First-principles data

BaAl3 (space group Cmcm), spin-orbit: if heavy; linear response in r2SCAN; electron-phonon coupling λ: 0.48
dihafnium sulfide (space group P63/mmc, hexagonal); HSE06; theoretical band gap: 0.00 eV
K2TeSe2 (space group Cmc21, orthorhombic); DD-r2SCANH with spin-orbit coupling; theoretical band gap: 1.43 eV
BaHfB2O6 (space group R-3, rhombohedral); r2SCAN0; theoretical least direct gap: 7.85 eV; density: 5.58 g/cm³; energy above competing phases: -32 meV/atom
ZnBeS2 (space group I-42d); r2SCAN; shear modulus: 50 GPa; Young's modulus: 126 GPa
Ag8BrCl (space group Amm2); rev-vdW-DF2; volume: 20.2 Å³/atom
In2Cs11O6 (space group P21/c, monoclinic); r2SCAN; density: 3.55 g/cm³; energy above competing phases: 89 meV/atom; cohesive energy: 2.62 eV/atom; states at Fermi level: 0.16 per eV per atom
Ta2Ca3Si (space group P4/nmm, tetragonal), start: r²SCAN; G₀W₀@r2SCAN; lifetime of electrons at 2 eV by G0W0: 3.9 fs; inelastic mean free path of electrons at 2 eV by G0W0: 0.9 nm; lifetime of holes at 2 eV by G0W0: 3.0 fs; inelastic mean free path of holes at 2 eV by G0W0: 1.1 nm; inelastic mean free path of electrons at 5 eV by G0W0: 0.2 nm
ZnRu2As2 (space group P-4c2, tetragonal); HSE06; theoretical least direct gap: 0.93 eV; density: 9.18 g/cm³; energy above competing phases: 70 meV/atom
Zr3C2Cl2 (space group P-3m1, trigonal), wavelength: 555, thickness: 200; PBEsol, from the optical spectrum; plasma energy of the free electrons: 3.01 eV
RuInGa2 (space group P21/c); HSE06; theoretical least direct gap: 1.20 eV
half-Heusler FeTaSb, temperature: 900, bands: hse06, carriers: holes, doping: 19; r2SCAN's bands fitted to HSE06's (with spin-orbit coupling); band gap of the bands used, in HSE06 with spin-orbit coupling: 1.57 eV
Cu2AuVSe4 (space group P-42m), temperature: 300; r2SCAN; lattice thermal conductivity along c at 300 K by the Boltzmann equation in r2SCAN: 2.17 W/(m K)
Ta2V4O9 (space group P3c1); r2SCAN+U; largest atomic moment: 2.11 μB; magnetisation: 0.00 T; lead of parallel spins over the best other order: -152.4 meV per magnetic atom
ReAlSi (space group Fdd2); r2SCAN; net moment: 0.00 μB/atom
CdK2GeSe4 (space group I-42m, tetragonal); r2SCANh; theoretical least direct gap: 2.91 eV; theoretical band gap with spin-orbit coupling: 2.67 eV; density: 4.33 g/cm³; energy above competing phases: -8 meV/atom
NiWLi2Na4As4 (space group I222, orthorhombic); r2SCAN+rVV10; shear modulus: 27 GPa; Young's modulus: 68 GPa
cesium metazirconate (space group Cmcm, orthorhombic); r2SCAN+rVV10; change of the mean refractive index with pressure: 11.17 10⁻³ per GPa; largest stress-optic coefficient: 5.67 per TPa; largest acousto-optic figure of merit for longitudinal sound: 8.17 10⁻¹⁵ s³/kg; largest Brillouin figure n⁷p²/ρv: 120 10⁻⁹ m² s/kg
Tc2WV (space group Fm-3m, cubic); r2SCAN; bulk modulus: 283 GPa
YCaC (space group R3m, rhombohedral); rev-vdW-DF2; density: 3.18 g/cm³; energy above competing phases: 155 meV/atom; states at Fermi level: 0.53 per eV per atom
YGaN2 (space group I-42d); r2SCAN with the gap of HSE06, with independent particles; highest principal refractive index at 532 nm: 2.67
Sr3CaMn2O8 (space group P4mm); r2SCAN+U; bulk modulus: 142 GPa
HgAg2SiTe4 (space group Pmn21, orthorhombic); strained cells' stresses (r2SCAN); longitudinal modulus, as AMSET was given it: 62 GPa
IrCo3 (space group P63/mmc, hexagonal), (10-10) slab; r2SCAN; surface energy: 2.24 J/m2